[r²SCAN] rhombohedral Al2CaAs2 (space group R-3m): vibrational Helmholtz energy A_vib at 50 K = 38 meV per atom, vibrational Helmholtz energy A_vib at 100 K = 35 meV per atom, vibrational Helmholtz energy A_vib at 200 K = 20 meV per atom, vibrational Helmholtz energy A_vib at 298 K = -6 meV per atom, vibrational Helmholtz energy A_vib at 600 K = -126 meV per atom, vibrational Helmholtz energy A_vib at 1000 K = -344 meV per atom
[r²SCAN+rVV10] Al2Se2S (space group Imm2): root-mean-square displacement of Al along one axis at 298 K = 0.101 Å, root-mean-square displacement of Se along one axis at 298 K = 0.099 Å, root-mean-square displacement of S along one axis at 298 K = 0.115 Å
[r²SCAN+rVV10] monoclinic In3RbS5 (space group P2/m), temp. 300 K: size of cubic forces relative to harmonic forces in per cent for classical thermal motion = 20, percent of heat-carrying phonon scattering due to four-phonon processes = 21, coherence contribution to lattice thermal conductivity in percent = 31
[r²SCAN+SOC] ullmannite-type IrBiTe (remark: The undoped crystal's own electrons and holes change the coefficient by 10 μV/K or more up to 10¹⁸ per cm³ at 600 K and up to 10¹⁹ at 900 K, and the second set's often at heavier doping and lower temperature too. Those values hang on the gap, and on giving electrons and holes the same relaxation time. r2SCAN usually makes a gap too narrow. HSE06 gives these bands a gap of 0.86 eV): intrinsic carrier concentration at 300 K = 5.6e+14 cm⁻³, intrinsic carrier concentration at 600 K = 5.3e+17 cm⁻³, intrinsic carrier concentration at 900 K = 7.8e+18 cm⁻³
[r²SCAN] MgB2C2 (space group Pnnm), at 300 K: median group velocity of heat-carrying phonons along the direction of lowest thermal conductivity = 4.3 km/s, median lifetime of heat-carrying phonons along the direction of lowest thermal conductivity = 6.9 ps
[r²SCAN] rhombohedral PrKO2 (space group R-3m), temp. 300 K: median mean free path Λ of thermal energy carriers = 20 nm, median velocity of the phonons responsible for heat conduction = 3.0 km/s, τ_median of heat-conducting phonons = 6.4 ps
[r²SCAN+rVV10] CsLiCl2 (space group P4/nmm): rms displacement of Cs along c at 298 K = 0.152 Å, u_rms,⊥c(Cs, 298 K) = 0.161 Å, rms displacement of Li along c at 298 K = 0.148 Å, u_rms,⊥c(Li, 298 K) = 0.183 Å, rms displacement of Cl along c at 298 K = 0.157 Å, u_rms,⊥c(Cl, 298 K) = 0.159 Å
[r²SCAN+U] monoclinic TiP3O9 (titanium metaphosphate) (space group Cc): magnetic moment per atom = 0.1 μB/atom